Computed values

According to PET-OMat-S (machine-learned potential), Ag5CdSr (I-4m2) has an energy of formation of -0.20 eV per atom.